| compound | space group | case | lab value | functional | remark | result |
|---|---|---|---|---|---|---|
| Ir2CuZn5 | I4/mmm | - | - | vdW-DF-C09 | - | density of states N(E) averaged over approximately E$_F$ ± 0.2 eV 0.378 states/eV per atom |
| SnV$_2$S$_5$Te | P3m1 | +1.5% biaxial strain in the (0001) plane | - | r²SCAN | - | density of states N(E) averaged over approximately E$_F$ ± 0.2 eV 0.183 states/eV per atom; DOS spin polarization near E$_F$ 72.69 %; maximum local spin moment 1.316 μB |
| Ni$_2$Ge | P$\bar{6}$2m | +2% biaxial strain in the (0001) plane | - | r²SCAN | - | density of states N(E) averaged over approximately E$_F$ ± 0.2 eV 0.418 states/eV per atom; E$_{strained}$ − E$_{unstrained}$ 6.574 meV atom⁻¹; average of the two in-plane principal stresses (tension taken as positive) 4.138 GPa |
| Mg$_2$HfZrRh$_2$Ga$_2$ | P$\bar{4}$m2 | - | - | revTPSS | - | density of states N(E) averaged over approximately E$_F$ ± 0.2 eV 0.540 states/eV per atom |
| Ti$_2$CuAl$_2$ | I4mm | +2% biaxial strain in the (001) plane | - | GGA-PBEsol | - | density of states N(E) averaged over approximately E$_F$ ± 0.2 eV 0.665 states/eV per atom; E$_{strained}$ − E$_{unstrained}$ 5.582 meV atom⁻¹; average of the two in-plane principal stresses (tension taken as positive) 3.214 GPa |
| MnFe4Al3 | P4/mmm | - | - | GGA-PBEsol | doubtful: the run may have ended in a false, metastable or unconverged electronic or spin state | density of states N(E) averaged over approximately E$_F$ ± 0.2 eV 1.125 states/eV per atom; DOS spin polarization near E$_F$ 18.04 %; E$_{MCA}$ (positive: easy axis, negative: easy plane) 0.006 meV atom⁻¹; MAE per unit volume (positive for easy-axis anisotropy) 0.085 MJ/m³; orbital moment m$_{orb}$ of the most strongly magnetic element 0.015 μB |
| 3R-Ta$_2$CS$_2$ | R$\bar{3}$m | +1% biaxial strain in the (0001) plane | - | OFR2 | - | density of states N(E) averaged over approximately E$_F$ ± 0.2 eV 0.283 states/eV per atom |
| GaAlPBi | Pmn2$_1$ | - | - | GAM | - | density of states N(E) averaged over approximately E$_F$ ± 0.2 eV 0.054 states/eV per atom |
| Nb$_7$Ru | Im$\bar{3}$m | - | - | GGA-PBEsol | - | density of states N(E) averaged over approximately E$_F$ ± 0.2 eV 1.024 states/eV per atom |
| Ir2NiCu2Al5 | Cm | -3% biaxial strain in the (010) plane | - | r²SCAN | - | density of states N(E) averaged over approximately E$_F$ ± 0.2 eV 0.358 states/eV per atom; E$_{strained}$ − E$_{unstrained}$ 26.01 meV atom⁻¹; average of the two in-plane principal stresses (tension taken as positive) -10.50 GPa |
| MgAuSb | F$\bar{4}$3m | -2% biaxial strain in the (001) plane | - | r²SCAN | - | density of states N(E) averaged over approximately E$_F$ ± 0.2 eV 0.130 states/eV per atom; E$_{strained}$ − E$_{unstrained}$ 5.365 meV atom⁻¹; average of the two in-plane principal stresses (tension taken as positive) -1.874 GPa |
| Zr$_2$IrCo$_3$Si$_4$ | P$\bar{4}$m2 | - | - | LDA | - | density of states N(E) averaged over approximately E$_F$ ± 0.2 eV 0.534 states/eV per atom |
| Ba$_2$CuH$_6$ | I4/mmm | - | - | TPSS | - | density of states N(E) averaged over approximately E$_F$ ± 0.2 eV 0.156 states/eV per atom |
| Heusler Ni$_2$CuSn | - | at 4 GPa | - | optB88-vdW | - | density of states N(E) averaged over approximately E$_F$ ± 0.2 eV 0.529 states/eV per atom; mean Fermi velocity ⟨v$_F$⟩ 6.381 10⁵ m/s |
| Hf$_3$Co$_2$Li$_3$ | P$\bar{6}$2m | - | - | MS-B86bl | - | density of states N(E) averaged over approximately E$_F$ ± 0.2 eV 0.751 states/eV per atom |
| LuAg$_2$ | P6/mmm | on the lattice of LuIn2 | - | r²SCAN+SOC | - | density of states N(E) averaged over approximately E$_F$ ± 0.2 eV 0.681 states/eV per atom; mean Fermi velocity ⟨v$_F$⟩ 5.886 10⁵ m/s |
| CsCl-type CoSi | Pm$\bar{3}$m | +1.6% uniaxial strain along [001], other dimensions held | - | N12 | - | density of states N(E) averaged over approximately E$_F$ ± 0.2 eV 0.908 states/eV per atom; mean Fermi velocity ⟨v$_F$⟩ 2.587 10⁵ m/s; DOS spin polarization near E$_F$ -52.43 %; maximum local spin moment 0.487 μB; E$_{strained}$ − E$_{unstrained}$ 0.780 meV atom⁻¹; stress along the uniaxial loading direction (positive for tension) 2.696 GPa |
| Sr3Al2Ge2 | Immm | -2.25% biaxial strain in the (100) plane | - | OFR2 | - | density of states N(E) averaged over approximately E$_F$ ± 0.2 eV 0.288 states/eV per atom |
| Mg$_2$TaO$_3$ | P$\bar{3}$m1 | - | - | r²SCAN-L | - | density of states N(E) averaged over approximately E$_F$ ± 0.2 eV 0.147 states/eV per atom |
| ScGe$_2$ | Cmcm | +3.38% shear strain between [100] and [001] | - | rSCAN | - | density of states N(E) averaged over approximately E$_F$ ± 0.2 eV 0.382 states/eV per atom |
| Ca2Ni3CuGaSi | P3m1 | - | - | r²SCAN | - | density of states N(E) averaged over approximately E$_F$ ± 0.2 eV 0.488 states/eV per atom; Voigt–Reuss–Hill shear modulus 39.04 GPa; Hill-averaged Young's modulus 100.4 GPa; C11 197.6 GPa; C12 71.60 GPa; C13 24.46 GPa |
| Mo$_2$SnSe$_6$ | Cm | -2.4% biaxial strain in the (001) plane, other dimensions held | - | rev-vdW-DF2 | - | density of states N(E) averaged over approximately E$_F$ ± 0.2 eV 0.328 states/eV per atom; E$_{strained}$ − E$_{unstrained}$ 9.785 meV atom⁻¹; average of the two in-plane principal stresses (tension taken as positive) -2.933 GPa |
| V$_3$CP | Cmcm | -0.5% biaxial strain in the (001) plane | - | r²SCAN | - | density of states N(E) averaged over approximately E$_F$ ± 0.2 eV 0.687 states/eV per atom; E$_{strained}$ − E$_{unstrained}$ 0.609 meV atom⁻¹; average of the two in-plane principal stresses (tension taken as positive) -1.877 GPa |
| Hf2FeCu | P4/mmm | - | - | HISS | - | density of states N(E) averaged over approximately E$_F$ ± 0.2 eV 0.448 states/eV per atom; mean Fermi velocity ⟨v$_F$⟩ 4.068 10⁵ m/s; Voigt–Reuss–Hill shear modulus 94.58 GPa; Hill-averaged Young's modulus 236.3 GPa; C11 280.6 GPa; C12 75.32 GPa |
| HfTiNbGa | P4mm | - | - | HSE | - | density of states N(E) averaged over approximately E$_F$ ± 0.2 eV 0.801 states/eV per atom; mean Fermi velocity ⟨v$_F$⟩ 4.020 10⁵ m/s; Voigt–Reuss–Hill shear modulus 37.93 GPa; Hill-averaged Young's modulus 103.3 GPa; C11 152.5 GPa; C12 138.4 GPa |
| Ta5Pt | C2/m | - | - | r²SCAN-L | - | density of states N(E) averaged over approximately E$_F$ ± 0.2 eV 0.654 states/eV per atom |
| AlB2-type ZrB2 | P6/mmm | +1% uniaxial strain along [0001] | - | GGA-PBEsol | - | density of states N(E) averaged over approximately E$_F$ ± 0.2 eV 0.106 states/eV per atom; E$_{strained}$ − E$_{unstrained}$ 1.230 meV atom⁻¹; stress along the uniaxial loading direction (positive for tension) 3.965 GPa |
| TiRuRhB | F-43m | - | - | WC | - | density of states N(E) averaged over approximately E$_F$ ± 0.2 eV 0.127 states/eV per atom |
| Na$_2$CuSnCl$_6$ | R3 | at 0.5 GPa | - | GGA-PBEsol | - | density of states N(E) averaged over approximately E$_F$ ± 0.2 eV 0.186 states/eV per atom |
| FeS | P6$_3$/mmc | on the lattice of VS | unstrained FeS (NiAs type, P63/mmc): ordered moment 4 μB (for Fe) | LDA | - | density of states N(E) averaged over approximately E$_F$ ± 0.2 eV 1.390 states/eV per atom; mean Fermi velocity ⟨v$_F$⟩ 2.100 10⁵ m/s; DOS spin polarization near E$_F$ -49.11 %; maximum local spin moment 1.672 μB |
| IrCu$_2$Al$_4$ | Cmmm | - | - | BEEF-vdW | - | density of states N(E) averaged over approximately E$_F$ ± 0.2 eV 0.254 states/eV per atom; Voigt–Reuss–Hill shear modulus 82.18 GPa; Hill-averaged Young's modulus 204.2 GPa; Poisson's ratio (Hill) 0.242; polycrystalline longitudinal elastic wave velocity v$_l$ 5.936 km/s; polycrystalline transverse sound velocity 3.462 km/s |
| Rh$_3$Pt$_2$Ni | P3m1 | - | - | OFR2 | not the ground state | density of states N(E) averaged over approximately E$_F$ ± 0.2 eV 1.776 states/eV per atom; DOS spin polarization near E$_F$ -4.09 %; maximum local spin moment 0.846 μB |